Hf₂GePtS₈ (space group C2/m); PBEsol; shear sound speed (polycrystalline) 2.225 km s⁻¹; θD from elastic constants 267.4 K
Ti₆Li₂ZnSn₃ (space group C2/m); PET-OMat-S (machine-learned potential); shear sound speed (polycrystalline) 2.941 km s⁻¹; θD from elastic constants 375.9 K
Al₄PAs₃ (space group I4̄2m); PBEsol; shear sound speed (polycrystalline) 3.474 km s⁻¹; θD from elastic constants 409.1 K
Al₅As₃Sb₂ (space group I4̄m2); PBEsol; shear sound speed (polycrystalline) 2.936 km s⁻¹; θD from elastic constants 331.7 K
K₃TlIn₂I₆ (space group Cm); SevenNet-l3i5 (machine-learned potential); shear sound speed (polycrystalline) 1.016 km s⁻¹; θD from elastic constants 95.14 K
Ir6Cu3Mg2Zn (space group Cmm2); PET-OMAD-S (machine-learned potential); shear sound speed (polycrystalline) 2.684 km s⁻¹; θD from elastic constants 369.2 K
Pb₃MgSeTe₃ (space group Amm2); PBEsol; shear sound speed (polycrystalline) 1.665 km s⁻¹; θD from elastic constants 176.1 K
TiTaB₂ (space group Amm2); HSE06; shear sound speed (polycrystalline) 4.796 km s⁻¹; θD from elastic constants 711.5 K
Cu₂HgIn₂Se₃S₂ (space group Cm); PET-OMAD-S (machine-learned potential); shear sound speed (polycrystalline) 1.811 km s⁻¹; θD from elastic constants 211.8 K
In₄BiN₃ (space group P4̄3m); PET-OMAD-S (machine-learned potential); shear sound speed (polycrystalline) 1.774 km s⁻¹; θD from elastic constants 220.1 K
ReCoB2 (space group Amm2); HSEsol; shear sound speed (polycrystalline) 3.599 km s⁻¹; θD from elastic constants 582.9 K
Cs₅RbAu₂Br₄ (space group C2); PBEsol; shear sound speed (polycrystalline) 1.102 km s⁻¹; θD from elastic constants 102.9 K